Calculated properties

strontium dialuminate (C2/c, monoclinic) by r2SCAN => theoretical band gap Eg 4.47 eV [measured: SrAl4O7 (C2/c): optical gap = 5.11 eV (powder, doped with 15% Dy3+, combustion synthesis, UV absorption)]